Computed values

| Formula | Space group | Method | Enthalpy of formation [eV atom⁻¹] |
|---|---|---|---|
| FrAgPaSe3 | Cmcm | r2SCAN+rVV10 | -1.3 |
| POF₃ (phosphoryl fluoride) | P3̄m1, No. 164 | r2SCAN+rVV10 | -2.7 |
| Sc4MgIr2Cu | R-3m | r2SCAN | -0.7 |
| Ga2TiF8 | C2/m | r2SCAN+U | -3.0 |
| Sc₂ZrAl | I4/mmm, No. 139 | r2SCAN | -0.2 |
| La₇Ni₁₆ | I4̄2m, No. 121 | r2SCAN | -0.3 |
| Ag₂InSbSe₄ | I4̄m2, No. 119 | r2SCAN | -0.3 |
| PbSn₃Cl₈ | Pm3̄m, No. 221 | r2SCAN+rVV10 | -1.2 |
| Fr2TaSCl5 | I4mm | r2SCAN+rVV10 | -1.9 |
| LiAgI₂ | P3m1, No. 156 | r2SCAN+rVV10 | -0.8 |
| HfPtZn₂ | F4̄3m, No. 216 | r2SCAN | -0.6 |
| RaSr₂CoO₅ | I4/mcm, No. 140 | r2SCAN+U | -2.4 |
| Sr₂CuO₂(CO₃) | I4/m, No. 87 | r2SCAN+U | -2.3 |
| Ca₃EuSb₂O | I4mm, No. 107 | r2SCAN+rVV10 | -1.9 |
| CsYCuBr₅ | C2/c, No. 15 | r2SCAN+rVV10 | -1.6 |
| C₂₀H₂₀N₂O₈Zn | P1̄, No. 2 | r2SCAN+rVV10 | -0.4 |